First-principles data

crystal & symmetry & case & theory & surface energy γ [J/m2] \\
\hline
(10-10) InLaNi2 surface & #166 & film thickness 7.7 Å & r²SCAN & 1.02 \\